First-principles data

When a Zn atom (bonded to 4 O; 3.40 Å from the defect) at an O vacancy (charge +2; the missing O was bonded to 1 In, 1 Ga and 1 Zn; nearest metals In at 2.6 Å, Zn at 2.9 Å and Zn at 3.4 Å) in a-InGaZnO$_{4}$ at a low density of 5.24 g/cm³ is calculated with HSE06 on r²SCAN geometries (remark: such values missed their lab check; a learned potential made the glass; includes a lasting rearrangement of the glass), the ⁶⁷Zn NQCC (C_Q) is -20.0 MHz.